Task: estimate the r²SCAN+U+V (U and V by linear response) result for iron dibromide (FeBr₂) (Pnma, orthorhombic) (element: Fe).
Answer: largest moment of an atom by r2SCAN+U+V 3.69 μB

Task: estimate the DFT (r2SCAN) result for Al₂YAs (P4/mmm, tetragonal).
Answer: density 4.50 g/cm³, cohesive energy 4.24 eV/atom and states at Fermi level 0.411 per eV per atom

Q: What does DFT (PBE) give for Pt₂Ti (Cmmm, orthorhombic)?
A: The density is 15.66 g/cm³, the energy above competing phases is 52 meV/atom, the cohesive energy is 6.32 eV/atom and the states at Fermi level is 0.81 per eV per atom.

Q: What does DFT (r2SCAN) give for RuTeSe (Pca2₁, orthorhombic)?
A: The computed band gap is 0.50 eV.

Task: estimate the DFT (PBE) result for SnScNa (Pnma, orthorhombic).
Answer: computed band gap 0.44 eV

Task: estimate the vdW-DF-cx result for CaTlI₃ (Cmcm, orthorhombic).
Answer: formation energy -1.24 eV/atom

Q: What does DFT (r2SCAN) give for TbCsS₂ (R-3m, rhombohedral)?
A: The formation energy is -2.15 eV/atom.

Q: What does DFT (r2SCAN) give for Au₂PtLa₃As₃ (P3m1, trigonal)?
A: The density is 8.66 g/cm³, the energy above competing phases is 274 meV/atom, the cohesive energy is 4.70 eV/atom and the states at Fermi level is 0.07 per eV per atom.